r2SCAN predicts that Ba2CuP2O8 (001) (C2/m) (outermost layer O, subsurface O and Ba) has a specific surface energy of 0.37 J m⁻². r2SCAN predicts that the (103) surface of EuCr2As2 (I4/mmm) (ending in Cr over As) has a specific surface energy of 0.78 J m⁻². r2SCAN predicts that beta-FeTiH (100) (Pmma) (outermost layer a half-occupied layer of H, subsurface TiFe) has a specific surface energy of 2.12 J m⁻². r2SCAN predicts that Cr3GaMn2Se8 (11-20) (R-3m) (outermost layer a half-occupied layer of Se, subsurface a half-occupied layer of Cr, a half-occupied layer of Se and Mn2GaCrSe4) has a specific surface energy of 0.75 J m⁻². r²SCAN+rVV10 predicts that C6H8CdI2N4 (001) (C2/c) (outermost layer H, subsurface CH) has a specific surface energy of 0.13 J m⁻². r2SCAN predicts that Mo6TmSe8 (10-11) (R-3) (outermost layer a half-occupied layer of Tm, subsurface Se) has a specific surface energy of 0.38 J m⁻². r2SCAN predicts that the (01-11) surface of hexagonal La2O3 (P-3m1) (ending in O over La) has a specific surface energy of 0.76 J m⁻². r2SCAN gives the (100) surface of MoSi (P4/nmm) (ending in MoSi over MoSi) a specific surface energy of 2.90 J m⁻². r²SCAN+rVV10 gives ScTeSe (001) (Cmcm) (outermost layer ScTeSe, subsurface ScTeSe) a specific surface energy of 0.41 J m⁻². r2SCAN predicts that wurtzite GaAs (11-20) (outermost layer GaAs, subsurface GaAs) has a specific surface energy of 0.63 J m⁻². Experiment gives GaAs (F-43m) a surface energy of 0.87 J/m² ((110) face, fracture energy, fracture experiments). r2SCAN gives La2SiO5 (010) (P21/c) (outermost layer O, subsurface La) a specific surface energy of 0.90 J m⁻². r²SCAN+rVV10 predicts that BiSr2GeS5 (010) (Cmc21) (outermost layer S, subsurface Bi) has a specific surface energy of 0.65 J m⁻².